DFT results

## α-cristobalite SiO2(101) with 4.9 F per nm², ligand transfer F* + HI → I* + HF, which hands I to a top Si atom (originally bonded to 3 O and 1 F), 1.63 nm² cell
r²SCAN+rVV10 results
I-Si separation at the saddle point (bond formed in the reaction): 2.79 Å
H-F separation at the saddle point (bond formed in the reaction): 1.09 Å
hydrogen-iodine distance in the transition-state geometry, for the bond that breaks: 1.95 Å
fluorine-silicon distance in the transition-state geometry, for the bond that breaks: 1.87 Å
lower bound on ν‡, the imaginary frequency at the saddle point: 320 1/cm